Crystal, System, Theory, Remark, Result
OSG network (SiCOH) of composition Si27C18O45H54 with 1.5 silicon atoms per CH3 group, "reaction Si-O + HBr → Si-Br + H-O of one molecule with one Si-O bond, one 1.65 Å bond screened for a low transition-state energy, first shell of attacked Si: 3 O and 1 C, of leaving O: 2 Si at 127° from the bond, results at the product geometry", r2SCAN+rVV10, the glass is a bond-switching model, distance between the attacked Si and the leaving O 3.40 Å; Si–Br distance (attacked atom to the molecule's Br) 2.25 Å; distance d(Br–H) between the molecule's Br and the H being transferred 2.43 Å; distance between the leaving-group oxygen and the transferring hydrogen 0.97 Å
glassy SiO2, "reaction Si-O + HCl → Si-Cl + H-O of one molecule with one Si-O bond, one site picked for a low TS, d(Si–O) = 1.62 Å, CN(attacked Si) = 4 O, CN(leaving O) = 2 Si, θ(Si–O–Si) = 128°, pre-reactive complex", r2SCAN+rVV10, a learned potential made the glass, distance between the attacked Si and the leaving O 1.63 Å; Si–Cl distance (attacked atom to the molecule's Cl) 3.49 Å; distance d(Cl–H) between the molecule's Cl and the H being transferred 1.28 Å; distance between the leaving-group oxygen and the transferring hydrogen 2.48 Å
phosphosilicate glass with one P to eight Si (modelled as Si32P4O74), "reaction Si-O + H2 → Si-H + H-O of one molecule with one Si-O bond, at one 1.63 Å bond picked for a low product, with the attacked Si bonded to 4 O, and the leaving O to 2 Si at an angle of 156° to the bond, in the product", r2SCAN+rVV10, the glass is a bond-switching model, distance between the attacked Si and the leaving O 3.83 Å; distance between the attacked Si and the attacking H of the molecule 1.46 Å; distance between the molecule's attacking and transferred hydrogen atoms 2.09 Å; distance between the leaving-group oxygen and the transferring hydrogen 0.97 Å
organosilica glass (SiCOH) with equimolar CH3 and Si (model composition Si22C22O33H66), "reaction Si-O + HBr → Si-Br + H-O of one molecule with one Si-O bond, at one 1.64 Å bond picked for a low transition state, with the attacked Si bonded to O at 1.62, O at 1.64, O at 1.65 and C at 1.84 Å, and the leaving O to 2 Si at an angle of 127° to the bond, with the molecule beside it, before it reacts", r2SCAN+rVV10, the glass is a bond-switching model, distance between the attacked Si and the leaving O 1.66 Å; Si–Br distance (attacked atom to the molecule's Br) 3.90 Å; distance d(Br–H) between the molecule's Br and the H being transferred 1.46 Å; distance between the leaving-group oxygen and the transferring hydrogen 1.76 Å
glassy MgSiO3, "reaction Si-O + HF → Si-F + H-O of one molecule with one Si-O bond, at one 1.62 Å bond picked as typical, with the attacked Si bonded to 4 O, and the leaving O to 1 Si and 2 Mg at angles of 98° and 130° to the bond, with the molecule beside it, before it reacts", r2SCAN+rVV10, a learned potential made the glass; other bonds change too, distance between the attacked Si and the leaving O 1.61 Å; Si–F distance (attacked atom to the molecule's F) 3.99 Å; distance d(F–H) between the molecule's F and the H being transferred 1.16 Å; distance between the leaving-group oxygen and the transferring hydrogen 3.78 Å
amorphous Zn2SiO4, "reaction Si-O + H2O → Si-OH + H-O of one molecule with one Si-O bond, at one 1.62 Å bond picked for a low transition state, with the attacked Si bonded to 4 O, and the leaving O to 1 Si and 2 Zn at angles of 95° and 142° to the bond, at the transition state", r2SCAN+rVV10, a learned potential made the glass; other bonds change too; the attacked bond doesn't fully break, distance between the attacked Si and the leaving O 1.69 Å; Si–O distance (attacked atom to the molecule's O) 2.24 Å; distance d(O–H) between the molecule's O and the H being transferred 1.59 Å; distance between the leaving-group oxygen and the transferring hydrogen 1.01 Å
organosilicate glass (SiCOH) with 25% of its bridges as Si-CH2-Si (Si32C16O48H32 model), "reaction Si-O + HBr → Si-Br + H-O of one molecule with one Si-O bond, at one 1.62 Å bond picked for a low product, with the attacked Si bonded to 4 O, and the leaving O to 2 Si at an angle of 131° to the bond, at the transition state", r2SCAN+rVV10, the glass is a bond-switching model; the highest of 2 saddles, distance between the attacked Si and the leaving O 1.77 Å; Si–Br distance (attacked atom to the molecule's Br) 2.62 Å; distance d(Br–H) between the molecule's Br and the H being transferred 3.28 Å; distance between the leaving-group oxygen and the transferring hydrogen 1.00 Å
FSG (SiOF) with 7 at.% F (modeled as Si36F8O68), "reaction Si-O + NH3 → Si-NH2 + H-O of one molecule with one Si-O bond, in the final state of the reaction at Si in 4-fold O coordination, cleaving a typical 1.62 Å bond to O that linked 2 Si at an angle of 150°", r2SCAN+rVV10, the glass is a bond-switching model, distance between the attacked Si and the leaving O 3.26 Å; Si–N distance (attacked atom to the molecule's N) 1.72 Å; distance d(N–H) between the molecule's N and the H being transferred 1.65 Å; distance between the leaving-group oxygen and the transferring hydrogen 1.00 Å
glassy Si2N2O, "reaction Si-O + HCl → Si-Cl + H-O of one molecule with one Si-O bond, precursor complex at one typical site, r(Si–O) = 1.6 Å, first shell of attacked Si: 3 O + 1 N, of leaving O: 2 Si, θ(Si–O–Si) = 145°", r2SCAN+rVV10, a learned potential made the glass, distance between the attacked Si and the leaving O 1.61 Å; Si–Cl distance (attacked atom to the molecule's Cl) 3.17 Å; distance d(Cl–H) between the molecule's Cl and the H being transferred 1.30 Å; distance between the leaving-group oxygen and the transferring hydrogen 2.63 Å
glassy Hf2Si2O5N2, "reaction Si-O + HF → Si-F + H-O of one molecule with one Si-O bond, one 1.62 Å bond screened for a low transition-state energy, first shell of attacked Si: 3 O and 1 N, of leaving O: 2 Si at 132° from the bond, results at the product geometry", r2SCAN+rVV10, a learned potential made the glass; other bonds change too; the molecule splits at another bond first; the attacked bond doesn't fully break, distance between the attacked Si and the leaving O 1.91 Å; Si–F distance (attacked atom to the molecule's F) 1.78 Å; distance d(F–H) between the molecule's F and the H being transferred 3.24 Å; distance between the leaving-group oxygen and the transferring hydrogen 1.00 Å
amorphous Al2SiO5, "reaction Si-O + HF → Si-F + H-O of one molecule with one Si-O bond, at one 1.63 Å bond picked as typical, with the attacked Si bonded to 4 O, and the leaving O to 2 Si at an angle of 170° to the bond, at the transition state", r2SCAN+rVV10, a learned potential made the glass; other bonds change too; the highest of 2 saddles, distance between the attacked Si and the leaving O 2.18 Å; Si–F distance (attacked atom to the molecule's F) 1.69 Å; distance d(F–H) between the molecule's F and the H being transferred 1.67 Å; distance between the leaving-group oxygen and the transferring hydrogen 0.98 Å
amorphous SiOₓ with x = 1.75 (modelled as Si40O70), "reaction Si-O + NH3 → Si-NH2 + H-O of one molecule with one Si-O bond, at one 1.63 Å bond picked for a low product, with the attacked Si bonded to 4 O, and the leaving O to 2 Si at an angle of 139° to the bond, with the molecule beside it, before it reacts", r2SCAN+rVV10, the glass is a bond-switching model, distance between the attacked Si and the leaving O 1.63 Å; Si–N distance (attacked atom to the molecule's N) 4.43 Å; distance d(N–H) between the molecule's N and the H being transferred 1.02 Å; distance between the leaving-group oxygen and the transferring hydrogen 3.12 Å